Calculated properties

gaseous TeH(CF3)⁻, doublet, anion of: hydrido(trifluoromethyl)tellurium by ωB97X-D3(BJ) -> Te-H distance 1.654 Å, Te-C distance 2.692 Å, C-Te-H angle 78 degrees
gaseous TeH(OMe) by PBE0-D3(BJ) -> Te-H distance (centre to ligand) 1.669 Å, Te-O distance (centre to ligand) 1.957 Å, intrinsic atomic orbital charge on the central Te 0.45 e, Bader charge on the central Te 0.79 e